| Crystal | System | Functional | Remark | Energy barrier measured from the isolated adsorbed reactants [eV] |
|---|---|---|---|---|
| c-[C(CHCH3)CHCHCHCHCH]* + O* → c-[C(CHCH2)CHCHCHCHCH]* + OH* on Mo(111) | - | rev-vdW-DF2 | this method missed its lab check | 0.79 |
| *CH2CNC + *O → *CHCNC + *OH on Ru(10-15) | - | rev-vdW-DF2 | this method missed its lab check | 2.02 |
| the reaction Rh(cod)(Cp)* + H* → Rh(cod)* + CpH* on Rh(111) precovered with 5.1 H per nm² | 1.57 nm² cell, cod: 1,5-cyclooctadiene | optB88-vdW//rev-vdW-DF2 | the same calculation in rev-vdW-DF2 missed its lab check on clean surfaces' barriers; the path may rise further; a lower path may have been missed; only an estimate, as no saddle converged | 0.77 |